{"formula": "WFe₅Pt₆", "sg": "Cmmm", "xc": "r²SCAN", "maximum ρλ over the transport axes [×10⁻¹⁶ Ω m²]": 14.0, "degree of spin polarization of the current [%]": -1}
{"formula": "Ca₆Zn₂N", "sg": "Fm3̄m", "xc": "r²SCAN", "bare intraband plasma frequency ħω_p [eV]": 3.51, "lowest plasmon energy [eV]": 4.00, "above-plasmon transparency window width [eV]": 0.00, "LSPR quality factor −ε′/ε″ (λ = 633 nm)": 0.27, "solar absorptance at zero transmittance [%]": 48, "fraction of daylight transmitted by a 10-nm-thick film [%]": 49}
{"formula": "RbMg2TlBi2", "sg": "P4mm", "xc": "r2SCAN+rVV10 shifted to the HSE06 gap", "ordinary refractive index at 589 nm": 4.37, "refractive index for 589 nm light polarised parallel to the c-axis": 5.61}
{"formula": "La2(SeO4)3", "sg": "C2/c", "xc": "r²SCAN", "electron density-of-states effective mass [m_0]": 1.4, "effective conduction band density of states (300 K) [per cm³]": 4.4e+19, "spacing of the two lowest CBs [eV]": 0.13, "effective mass of a hole (m*h) [m_0]": 14, "mdh* [m_0]": 14, "NV (300 K) [per cm³]": 1.3e+21}